According to r2SCAN, TiCrAgS4 in I2_12_12_1, no. 24 has an electron occupation of the 3p subshell per sulfur atom of 4.7 and a centre of gravity of the occupied S 3p states with respect to the top of the valence band of -3.43 eV.
At the r2SCAN level, CaGaP in Pnma shows an electron occupation of the 4s subshell per gallium atom of 1.1, an occupied Ga 4s band centre relative to E_F of -7.80 eV, an electron occupation of the 4p subshell per gallium atom of 2.3, an electron occupation of the 3p subshell per phosphorus atom of 4.4 and an occupied P 3p band centre relative to E_F of -3.34 eV.
At the r2SCAN level, Sc3P in Pnma, no. 62 shows an electron occupation of the 3d subshell per scandium atom of 1.9, an occupied Sc 3d band centre relative to E_F of -1.32 eV, an electron occupation of the 3p subshell per phosphorus atom of 4.1 and an occupied P 3p band centre relative to E_F of -3.78 eV.
At the r2SCAN level, Rh2InSi2 in I4/mmm shows an electron occupation of the 3p subshell per silicon atom of 2.6 and an occupied Si 3p band centre relative to E_F of -5.39 eV.
At the r2SCAN level, AgLi3Se2 in Ibam, no. 72 shows an electron occupation of the 4d subshell per silver atom of 9.8, a centre of gravity of the occupied Ag 4d states with respect to the top of the valence band of -3.47 eV, an electron occupation of the 4p subshell per selenium atom of 5.2 and a centre of gravity of the occupied Se 4p states with respect to the top of the valence band of -1.75 eV.
According to r2SCAN, Pd5MgCeP2 in P4/mmm, no. 123 has an electron occupation of the 5d subshell per cerium atom of 2.1, an occupied Ce 5d band centre relative to E_F of -3.74 eV, an electron occupation of the 4f subshell per cerium atom of 1.2, an occupied Ce 4f band centre relative to E_F of -0.58 eV, an electron occupation of the 4d subshell per palladium atom of 9.3 and an occupied Pd 4d band centre relative to E_F of -3.42 eV.
At the r2SCAN level, AlNi12Ti3 in P4/mmm, no. 123 shows an electron occupation of the 3d subshell per titanium atom of 3.0, an occupied Ti 3d band centre relative to E_F of -2.82 eV, an electron occupation of the 3d subshell per nickel atom of 8.9, an occupied Ni 3d band centre relative to E_F of -2.11 eV, an electron occupation of the 3p subshell per aluminum atom of 2.5 and an occupied Al 3p band centre relative to E_F of -4.29 eV.
According to r2SCAN+U, VCaO3 in C2/c, no. 15 has an electron occupation of the 3d subshell per vanadium atom of 3.0, a centre of gravity of the occupied V 3d states with respect to the top of the valence band of -3.83 eV, an electron occupation of the 2p subshell per oxygen atom of 5.1 and a centre of gravity of the occupied O 2p states with respect to the top of the valence band of -3.75 eV.
According to r2SCAN, Fr2B12H12 in Fm-3, no. 202 has an electron occupation of the 2p subshell per boron atom of 2.4, a centre of gravity of the occupied B 2p states with respect to the top of the valence band of -2.08 eV, an electron occupation of the 1s subshell per hydrogen atom of 1.0 and a centre of gravity of the occupied H 1s states with respect to the top of the valence band of -2.28 eV.
At the r2SCAN level, Ru2Zr3Sc2 in C2/m, no. 12 shows an electron occupation of the 3d subshell per scandium atom of 1.7, an occupied Sc 3d band centre relative to E_F of -1.50 eV, an electron occupation of the 4d subshell per zirconium atom of 3.0, an occupied Zr 4d band centre relative to E_F of -2.05 eV, an electron occupation of the 4d subshell per ruthenium atom of 7.4 and an occupied Ru 4d band centre relative to E_F of -2.66 eV.
At the r2SCAN+rVV10 level, Pt2NiRb2Se4 in Fmmm, no. 69 shows an electron occupation of the 4p subshell per selenium atom of 4.6 and a centre of gravity of the occupied Se 4p states with respect to the top of the valence band of -3.69 eV.
At the r2SCAN+rVV10 level, C14H11AgN6O3 in P-1, no. 2 shows an electron occupation of the 2p subshell per nitrogen atom of 3.3, a centre of gravity of the occupied N 2p states with respect to the top of the valence band of -5.18 eV, an electron occupation of the 1s subshell per hydrogen atom of 0.6 and a centre of gravity of the occupied H 1s states with respect to the top of the valence band of -6.73 eV.